HSE06 hybrid DFT predicts that In<sub>5</sub>BP<sub>4</sub>Sb<sub>2</sub> [#8] (remark: doubtful: it includes the strain energy of another functional's geometry) has a formation energy of -0.06 eV per atom.